Calculated properties

H-terminated Si(100)-(2×1) (one H per dimer atom), gain peak (mostly the C-H stretch of CH2 bonded to C and N) in the infrared difference spectrum (after less before, reacting groups only, field normal to the surface, 20 cm-1 line width) of the step Si-H* + Hf(NEtMe)4 → Si-NEtMe* + HfH(NEtMe)3, 1.2 nm² per periodic cell / r2SCAN+rVV10 (remark: not checked against measurements; this method's intensities are noisy on Si and Ge, and weak ones by twofold or more; the product may have lower forms) / increase in infrared intensity per cell (equivalent single line of the same height) 7.5 km/mol
amorphous SiO2 with 4.1 OH per nm², gain peak (mostly the O-H stretch of weakly hydrogen-bonded OH bonded to Si) in the infrared difference spectrum (after less before, reacting groups only, field normal to the surface, 20 cm-1 line width) of the step O-H* + O-MoCl4* → (O)2MoCl3* + HCl (earlier: MoCl5 binds at O-H and loses Cl as HCl), 1.5 nm² cell / r2SCAN+rVV10 (remark: not checked against measurements; one small patch, and a learned potential made the glass; the product may have lower forms) / increase in infrared intensity per cell (equivalent single line of the same height) 83 km/mol
(0001) face of beta-Si₃N₄ carrying 6.0 NH₂ sites and 6.0 NH sites per nm², gain peak (mostly the N-H stretch of hydrogen-bonded NH bonded to two Si) in the infrared difference spectrum (after less before, reacting groups only, field normal to the surface, 20 cm-1 line width) of the step N-H* + SiMe3Cl → N-SiMe3* + HCl, 1.5 nm² per periodic cell / r2SCAN+rVV10 (remark: not checked against measurements; the product may have lower forms) / increase in infrared intensity per cell (equivalent single line of the same height) 57 km/mol
AlN(10-10) with NH₂ and H coadsorbed one per site on all first-layer Al and N atoms respectively, gain peak (mostly the N-H stretch of hydrogen-bonded NH bonded to three Al) in the infrared difference spectrum (after less before, reacting groups only, field normal to the surface, 20 cm-1 line width) of the step N-H* + SiMe3(NMe2) → N-SiMe3* + HNMe2, 0.9 nm² per periodic cell / r2SCAN+rVV10 (remark: not checked against measurements; the product may have lower forms) / increase in infrared intensity per cell (equivalent single line of the same height) 24 km/mol
Ge(100)-(2×1) surface made up of H–Ge–Ge–OH dimers with all OH groups on one side of the row, gain peak (mostly the antisymmetric C-H stretch of CH3 bonded to Si) in the infrared difference spectrum (after less before, reacting groups only, field normal to the surface, 20 cm-1 line width) of the step O-H* + SiMe3(NMe2) → O-SiMe3* + HNMe2, 1.3 nm² per periodic cell / r2SCAN+rVV10 (remark: not checked against measurements; this method's intensities are noisy on Si and Ge, and weak ones by twofold or more; the product may have lower forms) / increase in infrared intensity per cell (equivalent single line of the same height) 19 km/mol
hydroxylated monoclinic HfO2(-111), with 2.3 terminal OH and 2.3 bridging OH per nm², gain peak (mostly the O-H stretch of hydrogen-bonded OH bonded to two Hf; the 2nd highest in wavenumber of 3 such) in the infrared difference spectrum (after less before, reacting groups only, field normal to the surface, 20 cm-1 line width) of the step (O)2HfCl2* + H2O → (O)2HfCl(OH)* + HCl (earlier: HfCl4 binds at O-H and loses Cl as HCl, then the grafted group loses Cl as HCl to another O-H), 1.3 nm² cell / r2SCAN+rVV10 (remark: not checked against measurements; the product may have lower forms) / increase in infrared intensity per cell (equivalent single line of the same height) 28 km/mol
clean Si0.5Ge0.5(001)-2×1, gain peak (mostly the Si-H stretch of SiH bonded to two Ge and Si) in the infrared difference spectrum (after less before, reacting groups only, field normal to the surface, 20 cm-1 line width) of the step SiH2Cl2(g) → SiHCl2* + H* (at the two atoms of one dimer (bare Si and bare Si)), 2.5 nm² per periodic cell / r2SCAN+rVV10 (remark: not checked against measurements; this method's intensities are noisy on Si and Ge, and weak ones by twofold or more; the product may have lower forms) / increase in infrared intensity per cell (equivalent single line of the same height) 9.1 km/mol
hydroxyl-covered (0001) face of alpha-Al₂O₃ with 15.3 bridged OH groups/nm², gain peak (mostly the Si-H stretch of SiH2 bonded to Cl and O) in the infrared difference spectrum (after less before, reacting groups only, field normal to the surface, 20 cm-1 line width) of the step O-H* + SiH2Cl2 → O-SiH2Cl* + HCl, 1.4 nm² per periodic cell / r2SCAN+rVV10 (remark: not checked against measurements; the product may have lower forms) / increase in infrared intensity per cell (equivalent single line of the same height) 5.3 km/mol